First-principles data

Crystal	Method	Remark	Result
gas-phase reaction Fe(CO)4(NMe3) → Fe(CO)3(NMe3) + CO	a collision-limit estimate on ωB97M-V//PBE0-D3(BJ)	not checked against measurements; unsure, as CCSD(T) disagrees; a ground state's spin is unsure	log10 of an upper bound on the high-pressure rate constant in s⁻¹ at 200 °C 9.2; log10 of an upper bound on the high-pressure rate constant in s⁻¹ at 300 °C 11.0; log10 of an upper bound on the high-pressure rate constant in s⁻¹ at 400 °C 12.3
the gas-phase reaction Hf(SMe)4 → Hf(SMe)3 + SMe	a collision-limit estimate on ωB97M(2)//PBE0-D3(BJ)	not checked against measurements	log10 of an upper bound on the high-pressure rate constant in s⁻¹ at 200 °C -24.0; log10 of an upper bound on the high-pressure rate constant in s⁻¹ at 300 °C -16.4; log10 of an upper bound on the high-pressure rate constant in s⁻¹ at 400 °C -11.1
gas-phase reaction BiI3 → BiI2 + I	a collision-limit estimate on PBE0-D3(BJ)	not checked against measurements	log10 of an upper bound on the high-pressure rate constant in s⁻¹ at 200 °C -3.7; log10 of an upper bound on the high-pressure rate constant in s⁻¹ at 300 °C -0.1; log10 of an upper bound on the high-pressure rate constant in s⁻¹ at 400 °C 2.5
gas-phase reaction GeCl3(SH) → GeCl3 + SH	a collision-limit estimate on r²SCAN-D4//PBE0-D3(BJ)	not checked against measurements	log10 of an upper bound on the high-pressure rate constant in s⁻¹ at 200 °C -14.4; log10 of an upper bound on the high-pressure rate constant in s⁻¹ at 300 °C -8.8; log10 of an upper bound on the high-pressure rate constant in s⁻¹ at 400 °C -4.9
gas-phase reaction ZrCp2H2 → ZrCp2H + H	a collision-limit estimate on ωB97M(2)//PBE0-D3(BJ)	not checked against measurements	log10 of an upper bound on the high-pressure rate constant in s⁻¹ at 200 °C -14.6; log10 of an upper bound on the high-pressure rate constant in s⁻¹ at 300 °C -9.0; log10 of an upper bound on the high-pressure rate constant in s⁻¹ at 400 °C -5.1
gas-phase reaction Cr(C6H6)2 → Cr(C6H6) + C6H6	a collision-limit estimate on PBE0-D3(BJ)	not checked against measurements	log10 of an upper bound on the high-pressure rate constant in s⁻¹ at 200 °C 0.7; log10 of an upper bound on the high-pressure rate constant in s⁻¹ at 300 °C 4.4; log10 of an upper bound on the high-pressure rate constant in s⁻¹ at 400 °C 6.9
the gas-phase reaction SiH3(NEtMe) → SiH2(NEtMe) + H	a collision-limit estimate on ωB97M-V//PBE0-D3(BJ)	not checked against measurements	log10 of an upper bound on the high-pressure rate constant in s⁻¹ at 200 °C -24.6; log10 of an upper bound on the high-pressure rate constant in s⁻¹ at 300 °C -17.4; log10 of an upper bound on the high-pressure rate constant in s⁻¹ at 400 °C -12.3
gas-phase reaction NbI → Nb + I	a collision-limit estimate on ωB97M(2)//PBE0-D3(BJ)	not checked against measurements; spin-orbit coupling is treated only roughly	log10 of an upper bound on the high-pressure rate constant in s⁻¹ at 200 °C -19.5; log10 of an upper bound on the high-pressure rate constant in s⁻¹ at 300 °C -13.6; log10 of an upper bound on the high-pressure rate constant in s⁻¹ at 400 °C -9.5
gas-phase reaction [BeMe2]2 → 2 BeMe2	a collision-limit estimate on CCSD(T)//PBE0-D3(BJ)	not checked against measurements	log10 of an upper bound on the high-pressure rate constant in s⁻¹ at 200 °C 10.1; log10 of an upper bound on the high-pressure rate constant in s⁻¹ at 300 °C 11.4; log10 of an upper bound on the high-pressure rate constant in s⁻¹ at 400 °C 12.3
gas-phase reaction Bi(OH) → Bi + OH	a collision-limit estimate on ωB97M-V//PBE0-D3(BJ)	not checked against measurements	log10 of an upper bound on the high-pressure rate constant in s⁻¹ at 200 °C -14.0; log10 of an upper bound on the high-pressure rate constant in s⁻¹ at 300 °C -8.9; log10 of an upper bound on the high-pressure rate constant in s⁻¹ at 400 °C -5.3
gas-phase reaction ZnH(NEt2) → ZnH + NEt2	a collision-limit estimate on PBE0-D3(BJ)	not checked against measurements	log10 of an upper bound on the high-pressure rate constant in s⁻¹ at 200 °C -12.9; log10 of an upper bound on the high-pressure rate constant in s⁻¹ at 300 °C -7.5; log10 of an upper bound on the high-pressure rate constant in s⁻¹ at 400 °C -3.7
gas-phase reaction Mo(NtBu)2F2 → Mo(NtBu)2F + F	a collision-limit estimate on PBE0-D3(BJ)	not checked against measurements	log10 of an upper bound on the high-pressure rate constant in s⁻¹ at 200 °C -39.4; log10 of an upper bound on the high-pressure rate constant in s⁻¹ at 300 °C -29.4; log10 of an upper bound on the high-pressure rate constant in s⁻¹ at 400 °C -22.3
gas-phase reaction MoF5(OtBu) → MoF5 + OtBu	a collision-limit estimate on ωB97M-V//PBE0-D3(BJ)	not checked against measurements; unsure, as CCSD(T) disagrees	log10 of an upper bound on the high-pressure rate constant in s⁻¹ at 200 °C -9.2; log10 of an upper bound on the high-pressure rate constant in s⁻¹ at 300 °C -4.2; log10 of an upper bound on the high-pressure rate constant in s⁻¹ at 400 °C -0.7
gas-phase reaction Ti(OMe)4(NH3) → Ti(OMe)4 + NH3	a collision-limit estimate on PBE0-D3(BJ)	not checked against measurements	log10 of an upper bound on the high-pressure rate constant in s⁻¹ at 200 °C 12.7
the gas-phase reaction W(NMe2)6 → W(NMe2)5 + NMe2	a collision-limit estimate on r²SCAN-D4//PBE0-D3(BJ)	not checked against measurements	log10 of an upper bound on the high-pressure rate constant in s⁻¹ at 200 °C -4.6; log10 of an upper bound on the high-pressure rate constant in s⁻¹ at 300 °C 0.0; log10 of an upper bound on the high-pressure rate constant in s⁻¹ at 400 °C 3.1
the gas-phase reaction PdCp2 → PdCp + Cp	a collision-limit estimate on r²SCAN-D4//PBE0-D3(BJ)	not checked against measurements; a ground state's spin is unsure; a structure keeps a stray imaginary mode	log10 of an upper bound on the high-pressure rate constant in s⁻¹ at 200 °C -9.7; log10 of an upper bound on the high-pressure rate constant in s⁻¹ at 300 °C -4.5; log10 of an upper bound on the high-pressure rate constant in s⁻¹ at 400 °C -0.9